Calculated properties

formula, space group, theory, average distance from the Au site to its 4 nearest neighbors [Å]
Au3PSSe3, Cm, r²SCAN, 2.653
Au2ZnSnSe3S, Cm, r²SCAN, 2.645
Au2CdGeSeSTe2, Cm, r²SCAN, 2.673
Au2GeSe3, Cc, r²SCAN, 2.679
Au2CdSiSe2Te2, C2, GGA-PBEsol, 2.689
Au2ZnSiS2Te2, C2, HSE, 2.727